Compound & Symmetry & Method & Remark & Result \\
\hline
Sr$_{2}$IrAgC (strontium iridium silver carbide) & P4/mmm & r²SCAN+SOC & - & E$_{form}$ -0.30 eV/atom \\
Cd2AlPO2 & Cmc21 & DFT-r2SCAN & - & volume 16.9 Å3/atom \\
intermetallic La$_{2}$Al$_{3}$Ga & Pmm2 & DFT-r2SCAN & - & λ$_{e}$-ph 0.489; electronic MFP λ$_{e}$ (T = 300 K) 4.898 nm \\
intermetallic CaAgIn & I4/mmm & PET-OMat-S (machine-learned potential) & without LO-TO splitting & highest phonon wavenumber at q = 0 (without LO–TO splitting) 175 cm-1 \\